DFT results

MgAuZn₂ (I4̄m2, No. 119), (100) slab, 6.1 Å film / rev-vdW-DF2 (remark: doubtful) / work function: 4.2 eV
ordered HfSnS₁.₅Se₂.₅ (P3m1, No. 156) / revTPSS / theoretical widest gap near the Fermi level: 0.457 eV / theoretical gap between filled and empty levels: 0.457 eV
Na₃Ba₃As₂Bi (P6̄2m, No. 189), (101̄0) slab, 21.2 Å film / HSE06 / surface energy: 0.5 J/m2
MnCr₂TaO₈, (010) slab, about 10 Å thick (on the ordered crystal's own axes), with S for the outermost O / PBEsol+DMFT (remark: doubtful: the cells may differ in a second way, such as a distortion that only some of them made, so their differences needn't come from the stated change) / largest lasting moment of a d shell in the paramagnet: 3.640 μB / largest instantaneous moment of a d shell: 3.759 μB
ordered Mg₀.₂Cd₀.₂Zn₀.₆Te, (010) slab, about 9 Å thick (on the ordered crystal's own axes), with S for the outermost Te / HSE06 / electron affinity: 3.6 eV
Sc₂Co₂Zn (Immm, No. 71), (100) slab, 7.9 Å film / r²SCAN+rVV10 / density of states within about 0.2 eV of the Fermi level: 0.776 states/eV per atom
ordered ScTe₀.₅S₀.₅ (R3m, No. 160) / HSE06 / theoretical band gap: 0.0 eV
Fe₆PtNi₂ (C2/m, No. 12), aluminum substituting for platinum, 1 in 4 / PBEsol (remark: doubtful: the cells may differ in a second way, such as a distortion that only some of them made, so their differences needn't come from the stated change) / lattice constant a: 12.02 Å / lattice constant b: 3.969 Å / lattice constant c: 4.761 Å / mean distance from the doped site to its 12 nearest neighbours: 2.575 Å / change in volume per atom: -0.775 %
Zr₃Ti₃GaBi₂ (P6̄2m, No. 189) / AM05 / density of states within about 0.4 eV of the Fermi level: 0.583 states/eV per atom
Ag₂GeTe₃ (Cc, No. 9), (010) slab, 6.7 Å film / PBEsol / ionization energy: 5.1 eV
NiAg8 (I4/mmm), (110) surface, 6.0 Å film / PBEsol / density of states within about 0.2 eV of the Fermi level: 0.398 states/eV per atom
Nb4AlGeC2 (P-6m2), (11-20) surface, 6.3 Å film / HSE06 (remark: doubtful: it includes the strain energy of another functional's geometry) / surface energy: 2.6 J/m2
MgYAu₂ (P6₃/mmc, No. 194) / r²SCAN+SOC / density of states within about 0.2 eV of the Fermi level: 0.606 states/eV per atom
Ag₂SiAs₂ (I4̄2d, No. 122), (110) slab, 14.4 Å film / sX-LDA / ionization energy: 5.3 eV
Fe₄Al₃Ge (P4/mmm, No. 123) / PBEsol / lattice constant a: 2.846 Å / lattice constant c: 11.33 Å
CaY2ZrP4 (P2/m) / HSEsol / density of states within about 0.4 eV of the Fermi level: 0.104 states/eV per atom
ordered MoSe₁.₅Te₀.₅, iodine substituting for selenium (site 2 of 3) in a sheet, 1 in 18 / LDA / theoretical widest gap near the Fermi level: 1.222 eV / theoretical gap between filled and empty levels: 0.000 eV
Mn₃Pt (Pm3̄m, No. 221), (111) slab, 4.1 Å film / PBEsol+DMFT / largest lasting moment of a d shell in the paramagnet: 1.017 μB / largest instantaneous moment of a d shell: 2.371 μB / mass enhancement of the quasiparticles: 2.097
Ba₂ZnO₃ (C2/c, No. 15), palladium substituting for zinc, 1 in 4 / HSE06 / lattice constant a: 5.795 Å / lattice constant b: 11.45 Å / lattice constant c: 12.73 Å / mean distance from the doped site to its 4 nearest neighbours: 2.077 Å / change in volume per atom: 0.543 %
Ru2PtAl3, (101) film, about 11 Å thick ({310} on the underlying cubic axes), with Ge for the outermost Al / HSE06 / density of states within about 0.2 eV of the Fermi level: 0.275 states/eV per atom
lithium superoxide (P2₁/c, No. 14), fluorine substituting for oxygen (4-fold site), 1 in 32 / OFR2 / largest spin moment on one atom: 0.466 μB
MnBiVO₅ (P1, No. 1), copper substituting for manganese, 1 in 4 / r²SCAN+rVV10 / net spin moment of the cell: 4 μB / largest spin moment on one atom: 4.278 μB
silver(I) arsenate (P4̄3n, No. 218) / r²SCAN+D3(BJ) (remark: doubtful: the average over energy may be far from the value at the Fermi level itself, and can even change the other way) / density of states within about 0.4 eV of the Fermi level: 0.238 states/eV per atom
Sc₃RuGa₂Al₃ (P6̄2m, No. 189), (101̄0) slab, 17.2 Å film / PBEsol / surface energy: 1.7 J/m2
RuPdGa2 (Fm-3m) / MS0 / density of states within about 0.4 eV of the Fermi level: 0.425 states/eV per atom
MgPd₁₄In (P4/mmm, No. 123) / GAM / density of states within about 0.4 eV of the Fermi level: 1.188 states/eV per atom
Y₃GaSe₂ (Immm, No. 71), (010) slab, 14.4 Å film / r2SCAN / surface energy: 0.7 J/m2
KLiTlSb (R3m) / HSE06 / volume: 33 Å³/atom
Sr₂CuGa (R3m, No. 160), zirconium substituting for strontium (site 1 of 2), 1 in 14 / optPBE-vdW / density of states within about 0.4 eV of the Fermi level: 0.834 states/eV per atom
NiAgCu₂ (R3m, No. 160), (112̄0) slab, 5.3 Å film / HSE06 / density of states within about 0.2 eV of the Fermi level: 0.267 states/eV per atom / largest spin moment on one atom: 1.025 μB
Li₁₈Th₉As₁₇Se (R3m, No. 160) / r2SCAN / lattice constant a: 12.88 Å / lattice constant c: 20.99 Å
Mg₂AgAlS₄ (I4̄2m, No. 121), (100) slab, 14.2 Å film / HSE06 / electron affinity: 4.4 eV